- In₄NP₃ in R3m, ε_biax = +2% in the (0001) plane: DFT-PBEsol (remark: doubtful: the average over energy may be far from the value at the Fermi level itself, and can even change the other way) density of states within about 0.2 eV of the Fermi level 0.058 states/eV per atom
- Ca₂Ni₃As in R-3m: r2SCAN+rVV10 density of states within about 0.2 eV of the Fermi level 0.539 states/eV per atom
- AuSn₂In in P4/mmm: DFT (r2SCAN) density of states within about 0.2 eV of the Fermi level 0.380 states/eV per atom, mean Fermi velocity 12.19 10⁵ m/s
- GaAsTe₂ in R-3m: MS2 density of states within about 0.2 eV of the Fermi level 0.209 states/eV per atom, mean Fermi velocity 5.635 10⁵ m/s
- ScMnAsO in P4/nmm, ε_biax = -0.5% in the (001) plane: DFT (r2SCAN) density of states within about 0.2 eV of the Fermi level 0.448 states/eV per atom, spin polarisation near the Fermi level 14.03 %, largest spin moment on one atom 3.624 μB, energy relative to the unstrained cell 0.397 meV/atom, mean in-plane stress, positive in tension -0.815 GPa
- NiSbSe in Pmn2₁, constrained to the CuSbSe lattice: hybrid DFT (HSE06) density of states within about 0.2 eV of the Fermi level 0.508 states/eV per atom
- Mo2Rh3Ag3 in Amm2: r2SCAN+SOC density of states within about 0.2 eV of the Fermi level 0.878 states/eV per atom
- SrPbCu₂P₂ in P-3m1: DFT (LDA) density of states within about 0.2 eV of the Fermi level 0.282 states/eV per atom
- Fe₇Al₂ in P-3m1: rev-vdW-DF2 density of states within about 0.2 eV of the Fermi level 0.844 states/eV per atom, spin polarisation near the Fermi level -21.76 %, largest spin moment on one atom 2.358 μB
- RuB₂ in Pmmn, ε_biax = +1% in the (100) plane: vdW-DF-cx density of states within about 0.2 eV of the Fermi level 0.208 states/eV per atom, energy relative to the unstrained cell 3.523 meV/atom, mean in-plane stress, positive in tension 6.569 GPa
- Co₂HfSi₂ in I4/mmm, ε_biax = +3% in the (100) plane: BLYP density of states within about 0.2 eV of the Fermi level 0.572 states/eV per atom, energy relative to the unstrained cell 21.59 meV/atom, mean in-plane stress, positive in tension 7.968 GPa
- HfZr₄Ag in P4/mmm: hybrid DFT (HSE06) density of states within about 0.2 eV of the Fermi level 0.890 states/eV per atom, shear modulus (Hill average) 46.71 GPa, Young's modulus (Hill average) 120.8 GPa, elastic constant C11 165.3 GPa, elastic constant C12 45.36 GPa, elastic constant C13 80.65 GPa
- ZrCoZn in Cmcm, +0.8% uniaxial strain along [001]: DFT (r2SCAN) density of states within about 0.2 eV of the Fermi level 0.545 states/eV per atom, energy relative to the unstrained cell 0.496 meV/atom, uniaxial stress, positive in tension 1.265 GPa
- IrIn₂ in P4/mmm: r2SCAN-L density of states within about 0.2 eV of the Fermi level 0.289 states/eV per atom, mean Fermi velocity 7.988 10⁵ m/s
- PtGe₂ in Pnnm: DFT (LDA) density of states within about 0.2 eV of the Fermi level 0.356 states/eV per atom
- Ti₂Rh in I4/mmm, (001) biaxial strain, ε∥ = -3.6%, ε⊥ = 0: DFT-PBEsol (remark: doubtful: the average over energy may be far from the value at the Fermi level itself, and can even change the other way) density of states within about 0.2 eV of the Fermi level 0.401 states/eV per atom
- Zr₃TiP₂Te₄ in Pm: sX-LDA density of states within about 0.2 eV of the Fermi level 0.328 states/eV per atom
- LaNiPdAs₂ in I-4m2, ε_biax = +1% in the (110) plane: rMS-RPBEl density of states within about 0.2 eV of the Fermi level 0.407 states/eV per atom, energy relative to the unstrained cell 1.574 meV/atom, mean in-plane stress, positive in tension 1.359 GPa
- MgHfRuPt in F-43m: AM05 density of states within about 0.2 eV of the Fermi level 0.154 states/eV per atom, mean Fermi velocity 4.726 10⁵ m/s
- MgTiGa2 in P4/mmm, on the lattice of MgZrGa2: DFT (LDA) density of states within about 0.2 eV of the Fermi level 0.462 states/eV per atom, mean Fermi velocity 4.715 10⁵ m/s
- La₂Cd₄Zn₂GaSn in C222: MS1 density of states within about 0.2 eV of the Fermi level 0.351 states/eV per atom
- La₂PtCuC in P4/mmm, constrained to the La₂CoCuC lattice: N12 density of states within about 0.2 eV of the Fermi level 0.755 states/eV per atom
- TiCr₃Al₂ in P4/mmm: WC density of states within about 0.2 eV of the Fermi level 0.975 states/eV per atom, spin polarisation near the Fermi level -13.05 %, largest spin moment on one atom 2.285 μB
- La2Ru4ZnSn3 in P-4m2: MS1 density of states within about 0.2 eV of the Fermi level 0.454 states/eV per atom
- CdSc₃Ag₂ in P4/mmm: hybrid DFT (HSE06) density of states within about 0.2 eV of the Fermi level 0.521 states/eV per atom
- Sc₂Cd in P6₃/mmc: DFT (LDA) density of states within about 0.2 eV of the Fermi level 0.893 states/eV per atom
- Al2Ge in P63/mmc: DFT-PBEsol density of states within about 0.2 eV of the Fermi level 0.254 states/eV per atom
- Ag₂CuGeS₄ in I-4: hybrid DFT (HSE06) density of states within about 0.2 eV of the Fermi level 0.647 states/eV per atom
- Hf₂ZrN in Cmmm, +2.4% strain applied along the [010] axis: rMS-RPBEl density of states within about 0.2 eV of the Fermi level 0.449 states/eV per atom, mean Fermi velocity 3.893 10⁵ m/s, energy relative to the unstrained cell 6.113 meV/atom, uniaxial stress, positive in tension 4.632 GPa
- A15 V₃Pt, ε_biax = +2.4% in the (001) plane: MS-PBEl density of states within about 0.2 eV of the Fermi level 1.365 states/eV per atom, energy relative to the unstrained cell 20.79 meV/atom, mean in-plane stress, positive in tension 9.890 GPa
- In2NAs in P3m1: AM05 density of states within about 0.2 eV of the Fermi level 0.176 states/eV per atom, mean Fermi velocity 3.845 10⁵ m/s
- L11 PtCu in R-3m, at 6 GPa: DFT (r2SCAN) density of states within about 0.2 eV of the Fermi level 0.381 states/eV per atom, mean Fermi velocity 8.144 10⁵ m/s